With PBEsol, we obtain for Cu/Ru(2 ML)/Cu(111) with the overlayer pseudomorphic, single adatom (remark: not checked against measurements; the adatom is partly embedded, or the surface buckles under it; probably depends on the cell's size; the added element's arrangement is assumed) a hopping diffusion barrier in the easiest direction of 0.866 eV.
Calculations on a single Ru adatom on the Ru_0.75Cu_0.25 surface alloy on Ru(0001) (alloyed in the top layer only) with PBEsol (remark: not checked against measurements; the added element's arrangement is assumed) yield a hopping diffusion barrier in the easiest direction of 1.305 eV.